r2SCAN predicts that interfacial Ti replacing Sc in the CSL-matched Al$_{3}$Sc(111)/AlN(000-1) interface with N-terminated wurtzite AlN (solute replacing the most compressed Sc atom, one per 1.16 nm², 4:13 surface-cell coincidence, 13.9° rotation, strain on AlN 3.2% and 3.2%) (remark: not checked against measurements; an idealized interface, with no sites tried inside the AlN) has a ΔE$_{seg}$ from a substitutional site in bulk Al$_{3}$Sc (negative = attractive) of 0.06 eV.
r2SCAN gives nickel substituted for aluminum at the coincidence interface of Al$_{3}$Sc(111) and oxygen-terminated alpha-quartz SiO$_{2}$(0001) (solute replacing Al, d = 1.4 Å from the interface plane, solute density 1/0.87 nm⁻², coincidence cell 3:4, twist 30°, ε(SiO$_{2}$) = 1.7%, 1.7%) (remark: not checked against measurements; an idealized interface, with no sites tried inside the SiO2; the partner has distorted; a lower structure may exist) a ΔE$_{seg}$ from a substitutional site in bulk Al$_{3}$Sc (negative = attractive) of -0.21 eV.